r2SCAN+rVV10 run on indium gallium selenide (InGaSe₃) (Cm) finished: formation energy = -0.7 eV per atom
r2SCAN+U run on WMoO₂(OH)₂ (P-1) finished: formation energy = -1.5 eV per atom
r2SCAN+rVV10 run on manganese telluride (MnTe₅) (Cmmm) finished: formation energy = -0.1 eV per atom
r2SCAN+rVV10 run on thallium mercury sulfide (Tl₂HgS₄) (I-42m) finished: formation energy = -0.2 eV per atom
r2SCAN+U run on hafnium titanium oxide (HfTi₂O₃) (P-6) finished: formation energy = -2.7 eV per atom
r2SCAN+rVV10 run on magnesium indium arsenide (Mg₅InAs) (P4/mmm) finished: formation energy = -0.2 eV per atom
HSE06 hybrid DFT run on MgSeO₄ (magnesium selenate) (Cmcm) finished: formation energy = -1.5 eV per atom [experimental value: MgSeO4 (phase not stated): formation enthalpy = -968.51 kJ/mol, or -1.673 eV/atom (298 K)]
r2SCAN meta-GGA run on Ag₆O₈(SO₄) (F-43m) finished: formation energy = -0.3 eV per atom
r2SCAN meta-GGA run on manganese chromium niobium oxide (MnCrNbO₆) (P4₂nm) finished: formation energy = -2.5 eV per atom
r2SCAN meta-GGA run on V-Ru-Rh-Ir compound VRuRh₆Ir (Fmm2) finished: formation energy = -0.2 eV per atom
r2SCAN meta-GGA run on Rb₃Ca₂W₂O₈(AsO₄) (C2/c) finished: formation energy = -2.5 eV per atom
r2SCAN+rVV10 run on Sc₄Se₃S (Pm-3m) finished: formation energy = -1.9 eV per atom
r2SCAN meta-GGA run on MgZrSb₂O₈ (Immm) finished: formation energy = -2.4 eV per atom
r2SCAN+U run on thallium nickel oxide (Tl₂Ni₂O₇) (C2) finished: formation energy = -0.7 eV per atom
r2SCAN+U+rVV10 run on NaTi2Br3Cl6 (P63/m), no spin finished: formation energy = -1.6 eV per atom
HSE06 hybrid DFT run on BeAl2GeN4 (Pmn21) finished: formation energy = -1.1 eV per atom